Computed values

formula; space group; case; functional; remark; result
amorphous InGaO_x (In/Ga = 1/5); -; "Ga atom (bonded to 5 O; 3.74 Å from the defect) at interstitial H (charge -1; as a hydroxyl; nearest metals Ga at 2.6 Å, Ga at 2.6 Å, Ga at 2.7 Å, Ga at 2.8 Å and Ga at 2.8 Å)"; LAK on r2SCAN geometries; "such values missed their lab check; a learned potential made the glass; metals trap two of the electrons, and in HSE06 such forms are almost never as stable as charge +1; includes a lasting rearrangement of the glass"; quadrupole coupling C_Q of ⁷¹Ga -25.7 MHz
amorphous Si₄₀O₄₀N₁₈C₁₀H₁₄ cell representing SiOCN with 11 at.% H; -; one H2O molecule, solute at rest in its lowest-energy site in one amorphous cell, centred 1.99 Å from the nearest atom of the solute-free host, minimum solute–host separation r(H–N) = 1.83 Å; r2SCAN+rVV10; "the glass is a bond-switching model; for the intact gas, which may also react with the glass"; "harmonic wavenumber of the guest with the glass held still (7th highest mode) 200 cm-1; harmonic wavenumber of the guest with the glass held still (8th highest mode) 150 cm-1; harmonic wavenumber of the guest with the glass held still (9th highest mode) 130 cm-1"
the reaction CH3C(CH3)NC* → CH3C(CH2)NC* + H* on Ni/Si-terminated NiSi(111); -; -; harmonic transition-state theory on rev-vdW-DF2; this method missed its lab check on barriers; "log10 of the forward rate constant in s⁻¹ (200 °C) -1.9; log10 of the forward rate constant in s⁻¹ (300 °C) 0.5; log10 of the forward rate constant in s⁻¹ (400 °C) 2.3"
bare Ir(111) surface; -; "surface Ir atom (bonded to 9 Ir, and to O of the adsorbate; level with the adsorbate-free surface's top heavy atom) beside intact adsorbed COS, adsorbed at a surface density of 0.98 × 10¹⁴ per cm²"; PBEsol ΔSCF on r2SCAN+rVV10 geometries; "its lab check passed, but had no case like this; at best metastable, as a reacted form is lower"; "core-level Ir 4f7/2 binding energy (from the Fermi level, calibrated to one measured line) 60.59 eV; core-level Ir 4f7/2 binding-energy shift (relative to the substrate's own line) -0.22 eV"
amorphous phase of In-Ga-Zn-O with 3:1:2 cation stoichiometry; -; "O atom (bonded to 2 In and 1 Ga; 2.89 Å from the defect) at interstitial H (charge +1; as a hydroxyl; nearest metals Zn at 2.4 Å, In at 2.5 Å, In at 2.7 Å, Ga at 3.0 Å and In at 3.0 Å)"; HSE06 on r2SCAN geometries; "such values missed their lab check; a learned potential made the glass; the sign means little, as η is near 1"; quadrupole coupling C_Q of ¹⁷O 5.52 MHz
gas-phase fragmentation of the SiFClI⁻ anion to I⁻ and neutral SiFCl; -; -; ωB97M-V//ωB97X-D3(BJ); not checked against measurements; dissociation energy at 0 K 1.23 eV
amorphous-phase InGaZnO₄; -; "In atom (with a share of the trapped electrons; neighbours O at 2.11, 2.17 and 2.25 Å; nearest metal Zn at 2.56 Å; 3.93 Å from the defect) at interstitial H (charge -1; as a hydroxyl; nearest metals Ga at 2.3 Å, In at 2.4 Å, Ga at 2.4 Å, Ga at 2.6 Å and In at 3.0 Å)"; DFT-r2SCAN; "a learned potential made the glass; metals trap two of the electrons, and in HSE06 such forms are almost never as stable as charge +1; includes a lasting rearrangement of the glass"; gain of s electrons in the atom's sphere (relative to the same atom without the defect) 0.17
ion-pair production in the gas phase (e + SiF₂ClBr → SiF₂Cl⁺ + Br⁻ + e); -; -; B2GP-PLYP-D3(BJ)//ωB97X-D3(BJ); not checked against measurements; thermochemical threshold energy at 0 K 9.39 eV
dangling bond on an N atom bonded to two Si and one Ga, near Si₃N₄/polar-GaN interfaces; -; GaN(0001)/a-Si₃N₄, Ga face, interface 1, distance 1.4 Å into a-Si₃N₄; DFT-HSE06; one site in one model; "net spin moment (charge state -1) 0.00 μB; length of the N atom's shortest bond, to Si (charge state -1) 1.721 Å; intrinsic atomic orbital (IAO) charge of the N atom (charge state -1) -1.02 e"
a free-standing (101) film of 8 cation layers cut from polar orthorhombic (Pca21) ZrO2; -; polar axis c, at +1.5% biaxial strain, bare; r2SCAN+rVV10; "not checked against measurements; it may have no barrier to the lower form; only metastable"; "mean bond length of O bound to 2 cations (at the polarization's negative face) 2.02 Å; mean Bader charge of O bound to 2 cations (at the polarization's negative face) -1.26 e; mean bond length of O bound to 3 cations (at the polarization's negative face) 2.15 Å; mean Bader charge of O bound to 3 cations (at the polarization's negative face) -1.32 e"
Cr adatom on substrate-free graphene with a 5/7-ring tilt grain boundary of misorientation 21.8°; -; -; r2SCAN+rVV10; not checked against measurements; barrier to pass through the sheet from where it lands 5.36 eV
diamond cubic silicon; #227; Pt on a lattice site paired with an interstitial O atom, charge -1, Cs symmetry, local vibrational mode: the 2nd highest of 2, mostly of atoms other than the defect's O; HSE06 at r2SCAN's lattice; -; harmonic wavenumber (64-site cell, one k-point) 597 cm-1